First-principles data

| formula | theory | remark | result |
|---|---|---|---|
| *CH₃CH₂CH₃ → *CH₃CH₂CH₂ + *H over Rh(211) | rev-vdW-DF2 | this method missed its lab check | activation barrier from the adsorbed reactant 0.46 eV; energy of the transition state relative to the gas-phase reactant -0.06 eV |
| *CH₃N → *CH₂N + *H over Ru(0001) | r²SCAN+rVV10//rev-vdW-DF2 | the same calculation in rev-vdW-DF2 missed its lab check | activation barrier from the adsorbed reactant 0.64 eV |
| *Mo(C₂H₅)F → *Mo(C₂H₅) + *F over Mo(110) | RPBE//rev-vdW-DF2 | - | activation barrier from the adsorbed reactant 0.69 eV |
| elementary step *CH₃CH₂CHC → *CH₃CHCHC + *H on the Ni/Si-terminated (010) facet of NiSi in the cell setting with b < a < c | optB88-vdW//rev-vdW-DF2 | the same calculation in rev-vdW-DF2 missed its lab check | activation barrier from the adsorbed reactant 0.78 eV |
| *CH₃CNHCH₂ → *CH₃CNHCH + *H over Ir(111) | rev-vdW-DF2 | this method missed its lab check | activation barrier from the adsorbed reactant 0.49 eV |